First-principles data

potassium barium iodide KBaI3 [Cmcm, No. 63] | r2SCAN+rVV10 shifted to the HSE06 gap | onset of direct absorption at 1 per μm: 4.96 eV | calculated onset above band gap: 0.49 eV | onset of direct absorption at 10 per μm: 5.27 eV | direct absorption at 589 nm: 0.00 per μm | efficiency of an ideal solar cell 0.5 μm thick by direct absorption: 0.0 %
K3NbO3S [P21/m] | r2SCAN shifted to the HSE06 gap | onset of direct absorption at 1 per μm: 4.89 eV | calculated onset above band gap: 0.27 eV | onset of direct absorption at 10 per μm: 5.19 eV | direct absorption at 589 nm: 0.00 per μm | efficiency of an ideal solar cell 0.5 μm thick by direct absorption: 0.0 %
radium manganese fluoride RaMn2F6 [P-31m, No. 162] | r2SCAN+U shifted to the HSE06 gap | onset of direct absorption at 1 per μm: 5.93 eV | calculated onset above band gap: 1.60 eV | onset of direct absorption at 10 per μm: 8.68 eV | direct absorption at 589 nm: 0.00 per μm | efficiency of an ideal solar cell 0.5 μm thick by direct absorption: 0.0 %
sodium thallium calcium chloride NaTlCa2Cl6 [R3, No. 146] | r2SCAN+rVV10 shifted to the HSE06 gap | onset of direct absorption at 1 per μm: 5.33 eV | calculated onset above band gap: 0.02 eV | onset of direct absorption at 10 per μm: 5.83 eV | direct absorption at 589 nm: 0.00 per μm | efficiency of an ideal solar cell 0.5 μm thick by direct absorption: 0.0 %
K3Tl3MnBr8 [R-3m] | r2SCAN+U+rVV10 shifted to the HSE06 gap | onset of direct absorption at 1 per μm: 4.45 eV | calculated onset above band gap: 0.15 eV | onset of direct absorption at 10 per μm: 4.77 eV | direct absorption at 589 nm: 0.00 per μm | efficiency of an ideal solar cell 0.5 μm thick by direct absorption: 0.0 %
lead technetium fluoride PbTcF6 [C2/m, No. 12] | r2SCAN shifted to the HSE06 gap | onset of direct absorption at 1 per μm: 4.38 eV | calculated onset above band gap: 0.03 eV | onset of direct absorption at 10 per μm: 6.13 eV | direct absorption at 589 nm: 0.00 per μm | efficiency of an ideal solar cell 0.5 μm thick by direct absorption: 0.0 %
sodium lithium lanthanum chloride Na2LiLaCl6 [R3, No. 146] | r2SCAN+rVV10 shifted to the HSE06 gap | onset of direct absorption at 1 per μm: 6.72 eV | calculated onset above band gap: 0.14 eV | onset of direct absorption at 10 per μm: 6.81 eV | direct absorption at 589 nm: 0.00 per μm | efficiency of an ideal solar cell 0.5 μm thick by direct absorption: 0.0 %
CaCsI2Cl [P4/mmm, No. 123] | r2SCAN shifted to the HSE06 gap+SOC | onset of direct absorption at 1 per μm: 5.01 eV | calculated onset above band gap: 0.20 eV | onset of direct absorption at 10 per μm: 5.62 eV | direct absorption at 589 nm: 0.00 per μm | efficiency of an ideal solar cell 0.5 μm thick by direct absorption: 0.0 %
Rb2LuScS4 [P-3m1] | r2SCAN+rVV10 shifted to the HSE06 gap | onset of direct absorption at 1 per μm: 3.80 eV | calculated onset above band gap: 0.83 eV | onset of direct absorption at 10 per μm: 3.91 eV | direct absorption at 589 nm: 0.00 per μm | efficiency of an ideal solar cell 0.5 μm thick by direct absorption: 0.2 %
rubidium strontium cobalt oxide RbSr2CoO4 [Cmcm, No. 63] | r2SCAN+U shifted to the HSE06 gap | onset of direct absorption at 1 per μm: 3.45 eV | calculated onset above band gap: 0.39 eV | onset of direct absorption at 10 per μm: 4.27 eV | direct absorption at 589 nm: 0.00 per μm | efficiency of an ideal solar cell 0.5 μm thick by direct absorption: 2.0 %
TlCaBiCl6 [P-31c] | r2SCAN shifted to the HSE06 gap+SOC | onset of direct absorption at 1 per μm: 3.24 eV | calculated onset above band gap: 0.02 eV | onset of direct absorption at 10 per μm: 3.67 eV | direct absorption at 589 nm: 0.00 per μm | efficiency of an ideal solar cell 0.5 μm thick by direct absorption: 2.5 %
C28H32CdO9 [C2, No. 5] | r2SCAN+rVV10 shifted to the HSE06 gap | onset of direct absorption at 1 per μm: 3.75 eV | calculated onset above band gap: 0.01 eV | onset of direct absorption at 10 per μm: 4.02 eV | direct absorption at 589 nm: 0.00 per μm | efficiency of an ideal solar cell 0.5 μm thick by direct absorption: 0.4 %